Simulation summary

compound & symmetry & system & functional & remark & result \\
\hline
Al3AuY3Si2 & P31m, trigonal & neutral silicon-site vacancy (VSi), supercell size: 27 atoms, reference: pure elements & r²SCAN+SOC & doubtful: it includes the strain energy of another functional's geometry & formation energy 1.92 eV \\
AgCu2PS4 & Pmn21 & Pb substituting for Cu, 1 in 8 & PBEsol & doubtful & net spin moment of the cell 0.312 μB; largest spin moment on one atom 0.040 μB \\
VMoNb2S8 & P-6m2, hexagonal & phosphorus at the sulfur position (P(S)) (site 2 of 4), sublattice concentration 1/24 & HSE06+D3(BJ) & - & density of states within about 0.4 eV of the Fermi level 0.200 states/eV per atom; spin polarisation near the Fermi level -36.64 %; largest spin moment on one atom 1.083 μB \\
AlPSiS & - & neutral Si vacancy in a sheet, 48-atom cell & r²SCAN+D4 & - & net spin moment of the cell 2 μB; largest spin moment on one atom 0.199 μB \\
MnCs3H5 & I4/mcm, tetragonal & barium at the cesium position (BaCs) (8-fold site), sublattice concentration 1/12 & PET-OMat-S+D3(BJ) (machine-learned potential) & - & substitution energy -0.67 eV \\
SnAu2Sr3(101) surface & P4/mmm, tetragonal & film 10.8 angstroms in thickness & r²SCAN & - & mean distance to the nearest neighbour 3.219 Å; distance between the film's outermost nuclei 9.332 Å; shortest distance between two atoms 3.099 Å \\
MgZr3Ti2 & P4/mmm & neutral Mg vacancy, 24-atom cell & r²SCAN+SOC & - & density of states within about 0.4 eV of the Fermi level 1.126 states/eV per atom \\
2H-SnS2 & - & atomically thin sheet, N = 5 layers & LDA & - & hole mass (harmonic mean over directions) 2.637 m_e \\
Ti3SiC(001) surface & Pnma, orthorhombic & film 11.8 angstroms in thickness & r²SCAN+D3(BJ)-ATM & - & work function 4.03 eV \\
HgCd2Se3 & Cm, monoclinic & neutral native selenium interstitial (Se(i)), supercell size: 30 atoms, reference: pure elements & PET-OMat-S (machine-learned potential) & - & formation energy 1.32 eV \\
Pt3Cu & Cmmm & neutral Cu-on-Pt antisite (next to 4 Cu and 8 Pt), 32-atom cell & r²SCAN & - & mean outward shift of the defect site's first shell of neighbours -0.029 Å; largest shift of a host atom 0.045 Å \\
Co3Pt2Pd2Ni & P-4m2 & Al substituting for Co (site 3 of 3), 1 in 12 & r²SCAN & doubtful & density of states within about 0.4 eV of the Fermi level 0.810 states/eV per atom \\
FeTaB & P-62m, hexagonal & - & vdW-DF-cx & - & calculated band gap 0.00 eV \\
AuScOSe & P2_1, monoclinic & neutral scandium-site vacancy (VSc) (site 2 of 2), 32-atom supercell & DD-RSH-CAM & doubtful & net spin moment of the cell 0.000 μB; largest spin moment on one atom 0.095 μB \\
Ga6Cu4FeMn & I4/mmm, tetragonal & - & HSE06 & - & calculated band gap 0.00 eV \\
Fe3RuTi4(110) surface & P4/mmm, tetragonal & film 6.3 angstroms in thickness & r²SCAN & doubtful & surface energy 2.49 J/m2 \\